Simulation summary

Q: What does hybrid DFT (HSE06) give for Au2Ni3Sn2 (space group R-3m, rhombohedral)?
A: The formation enthalpy is -0.13 eV atom⁻¹.

Q: What does DFT (r2SCAN) give for Cu2HgSSe2SiTe (space group Cm, monoclinic)?
A: The formation enthalpy is -0.33 eV atom⁻¹.

Q: What does RPA@r²SCAN give for S2Se4TaW2 (space group P3m1, trigonal)?
A: The formation enthalpy is -0.61 eV atom⁻¹.

Q: What does hybrid DFT (HSE06) give for Cd5HgS6 (space group P3m1, trigonal) (remark: doubtful: it includes the strain energy of another functional's geometry)?
A: The formation enthalpy is -0.70 eV atom⁻¹.

Q: What does DFT-PBEsol give for As4Ga4HgTe (space group R3m, rhombohedral)?
A: The formation enthalpy is -0.23 eV atom⁻¹.

Task: estimate the DFT (r2SCAN) result for Ag4CaMgSe8 (space group I-4, tetragonal).
Answer: formation enthalpy -0.46 eV atom⁻¹

Q: What does DFT (LDA) give for Li2CaMgCl6 (space group R3)?
A: The formation enthalpy is -2.21 eV atom⁻¹.

Q: What does PET-OMat-S (machine-learned potential) give for La3Zn2Ga (space group P4/mmm)?
A: The formation enthalpy is -0.41 eV atom⁻¹.

Task: estimate the r²SCAN+rVV10 result for HfMoRhZr (space group F-43m, cubic).
Answer: formation enthalpy -0.50 eV atom⁻¹

Q: What does MACE-MPA-0 (machine-learned potential) give for Ba2Zn2SiGe (space group P-6m2)?
A: The formation enthalpy is -0.43 eV atom⁻¹.

Task: estimate the DFT-PBEsol result for AlNbNi (space group F-43m, cubic).
Answer: formation enthalpy -0.36 eV atom⁻¹

Task: estimate the DFT-PBEsol result for Ag2YZr (space group Amm2, orthorhombic).
Answer: formation enthalpy -0.12 eV atom⁻¹

Q: What does r²SCAN+rVV10 give for Al2GeSe (space group I-42d)?
A: The formation enthalpy is -0.42 eV atom⁻¹.

Task: estimate the DFT (r2SCAN) result for NaInS2 (space group P3m1).
Answer: formation enthalpy -1.03 eV atom⁻¹

Q: What does MACE-MPA-0 (machine-learned potential) give for Ti4GaSi (space group I422)?
A: The formation enthalpy is -0.47 eV atom⁻¹.

Measurements on LaMg (Pm-3m) find a formation enthalpy of -24.3 kJ/mol (298 K).
Q: What does SCAN+rVV10 give for LaMg (space group Imma, orthorhombic) (remark: doubtful: it includes the strain energy of another functional's geometry)?
A: The formation enthalpy is -0.10 eV atom⁻¹.

Q: What does hybrid DFT (HSE06) give for AgAlInLa (space group F-43m, cubic) (remark: doubtful: it includes the strain energy of another functional's geometry)?
A: The formation enthalpy is -0.29 eV atom⁻¹.

Q: What does DFT (r2SCAN) give for Hf3VC2Si2 (space group P3m1)?
A: The formation enthalpy is -0.75 eV atom⁻¹.

Task: estimate the hybrid DFT (HSE06) result for Mo3V4W (space group Fmmm, orthorhombic).
Answer: formation enthalpy -0.10 eV atom⁻¹

Q: What does DFT (r2SCAN) give for Li2TlGaSe4 (space group I-4)?
A: The formation enthalpy is -0.90 eV atom⁻¹.

Task: estimate the MACE-MPA-0 (machine-learned potential) result for Ba2Ca7Mg2Sr (space group I4mm, tetragonal).
Answer: formation enthalpy -0.01 eV atom⁻¹

Task: estimate the DFT (LDA) result for CdO6Ta2 (space group Imm2, orthorhombic) (remark: doubtful: it includes the strain energy of another functional's geometry).
Answer: formation enthalpy -2.79 eV atom⁻¹

Q: What does r²SCAN+rVV10 give for Al4CoCu2NiPt2 (space group Cm, monoclinic)?
A: The formation enthalpy is -0.45 eV atom⁻¹.

Q: What does DFT (r2SCAN) give for Al2BGaSb4 (space group R3m, rhombohedral)?
A: The formation enthalpy is 0.02 eV atom⁻¹.

Q: What does SevenNet-0 (machine-learned potential) give for Pd2SbSiSr (space group I4mm, tetragonal)?
A: The formation enthalpy is -0.79 eV atom⁻¹.

Task: estimate the DFT (r2SCAN) result for Ca2GeSnZn2 (space group P-6m2, hexagonal).
Answer: formation enthalpy -0.57 eV atom⁻¹

Task: estimate the rSCAN result for PtTe4V (space group P-3m1, trigonal) (remark: doubtful: it includes the strain energy of another functional's geometry).
Answer: formation enthalpy -0.42 eV atom⁻¹

Task: estimate the AM05 result for K2PbTe4Zr (space group P2/m, monoclinic).
Answer: formation enthalpy -0.89 eV atom⁻¹

Task: estimate the PET-MAD-S 1.6 (machine-learned potential) result for Cd5HgS5Se (space group P3m1, trigonal).
Answer: formation enthalpy -0.73 eV atom⁻¹

Q: What does DFT (r2SCAN) give for AuO2Y2 (space group I4/mmm, tetragonal)?
A: The formation enthalpy is -2.86 eV atom⁻¹.

Q: What does optB86b-vdW give for AlAu4Zn2 (space group I4/mmm, tetragonal)?
A: The formation enthalpy is -0.21 eV atom⁻¹.

Task: estimate the DFT-PBEsol result for NbScSn (space group P4/nmm, tetragonal).
Answer: formation enthalpy -0.48 eV atom⁻¹